Simulation summary

crystal  symmetry  theory  remark  E_f [eV per atom]
HfZr3Ni2Ga6  R3m  SevenNet-0 (machine-learned potential)  -  -0.6
Sr3Sc2Ag2O5Se2  I4/mmm  vdW-DF-C09  doubtful: it includes the strain energy of another functional's geometry  -2.7
Pd2AuIn2  P3m1, #156  WC  -  -0.4
YCuTl5  P4/mmm, #123  DFT (LDA)  doubtful: it includes the strain energy of another functional's geometry  -0.1
CdZnGa6  P4/mmm  WC  doubtful: it includes the strain energy of another functional's geometry  0.1
Hf2N2Se  P-3m1, #164  RPA@r²SCAN  -  -1.8
RuBiSe  P21/c, #14  mBEEF  doubtful: it includes the strain energy of another functional's geometry  -0.2
Zr4S3Se2Te3  P3m1, #156  SCAN  doubtful: it includes the strain energy of another functional's geometry  -1.2